Calculated properties

At the r2SCAN level, K3AgNp2O9 [P-3m1] shows a VB1–VB2 splitting of 0.00 eV.
At the r²SCAN+rVV10 level, chalcopyrite MgSnAs2 [I-42d] shows a VB1–VB2 splitting of 0.03 eV.
According to r²SCAN+rVV10, C6H5Br3Se [C2/c] has a VB1–VB2 splitting of 0.08 eV.
According to r²SCAN+rVV10, Ga2TeSe2 [Cc] has a VB1–VB2 splitting of 0.26 eV.
According to r²SCAN+rVV10, BaBiSe2F [P4/nmm] has a VB1–VB2 splitting of 0.00 eV.
According to r²SCAN+rVV10, KTlS3 [Cmc21] has a VB1–VB2 splitting of 0.24 eV.
At the r²SCAN+rVV10 level, C9H21O4P [P63] shows a VB1–VB2 splitting of 0.00 eV.
According to r2SCAN, K2TiF6 [P-3m1] has a VB1–VB2 splitting of 0.00 eV.
At the r²SCAN+rVV10 level, PbReO4Cl [C2/m] shows a VB1–VB2 splitting of 0.17 eV.
According to r2SCAN, Li2B4O7 [I41cd] has a VB1–VB2 splitting of 0.00 eV.
At the r²SCAN+rVV10 level, K4Ru2OBr10 [I4/mmm] shows a VB1–VB2 splitting of 0.00 eV.
According to r²SCAN+rVV10, HgTcO4Cl [C2/m] has a VB1–VB2 splitting of 0.08 eV.
At the r2SCAN level, BiIn2TaO8 [Cmmm] shows a VB1–VB2 splitting of 0.30 eV.
At the r²SCAN+rVV10 level, Ba11Cd6Sb12 [C2/m] shows a VB1–VB2 splitting of 0.07 eV.
At the r2SCAN level, KZn2(HPO4)(PO4) [P-1] shows a VB1–VB2 splitting of 0.01 eV.
According to r²SCAN+rVV10, BaCa2MgSe4 [Cmcm] has a VB1–VB2 splitting of 0.02 eV.
According to r²SCAN+rVV10, BaAgP [P213] has a VB1–VB2 splitting of 0.00 eV.
At the r²SCAN+rVV10 level, Cs3Bi3SnS8 [R-3m] shows a VB1–VB2 splitting of 0.00 eV.
According to r2SCAN, BiCuPtSe3 [P212121] has a VB1–VB2 splitting of 0.11 eV.
According to r²SCAN+rVV10, ErYO2Br2 [P4mm] has a VB1–VB2 splitting of 0.05 eV.
At the r2SCAN level, ErAgS2 [I41md] shows a VB1–VB2 splitting of 0.00 eV.
At the r2SCAN level, Ba2AlTaO6 [R-3m] shows a VB1–VB2 splitting of 0.14 eV.
At the r²SCAN+rVV10 level, C3H9B3Cl9N3Si3 [R3c] shows a VB1–VB2 splitting of 0.00 eV.
At the r²SCAN+rVV10 level, KYMgSe3 [Cmcm] shows a VB1–VB2 splitting of 0.00 eV.
At the r2SCAN level, LaTm3S6 [P21/m] shows a VB1–VB2 splitting of 0.35 eV.
At the r²SCAN+rVV10 level, C6H17GeN3S3 [P-1] shows a VB1–VB2 splitting of 0.01 eV.
At the r2SCAN level, CaGa2O4 [P21/c] shows a VB1–VB2 splitting of 0.00 eV.
At the r2SCAN level, Cs2HBO2 [Cmc21] shows a VB1–VB2 splitting of 0.00 eV.
At the r²SCAN+rVV10 level, Fr2LiLuCl6 [Fm-3m] shows a VB1–VB2 splitting of 0.00 eV.
According to r²SCAN+rVV10, RbAtBr4 [C2/c] has a VB1–VB2 splitting of 0.06 eV.
At the r²SCAN+rVV10 level, As2TeSe2 [R3m] shows a VB1–VB2 splitting of 0.26 eV.
At the r2SCAN level, Ba2Mg12Si7 [P-3] shows a VB1–VB2 splitting of 0.04 eV.